Calculated properties

YMnCo4 (#216), Mn-site Re, on 1 of 4 sublattice sites by r2SCAN → substitution energy E_sub 1.61 eV
Y5Sb3 (#193), Y-site Lu (15-fold site), on 1 of 20 sublattice sites by SOGGA11 → substitution energy E_sub 0.36 eV
TaMo4S6Se4 (Cm), Bi substituting for Se (site 2 of 4), 1 in 8 by r2SCAN (remark: doubtful: it includes the strain energy of another functional's geometry) → substitution energy E_sub 2.14 eV
Ni2CuZn5 (#139), Cu-site Pd, on 1 of 4 sublattice sites by AM05 (remark: doubtful: it includes the strain energy of another functional's geometry) → substitution energy E_sub -0.74 eV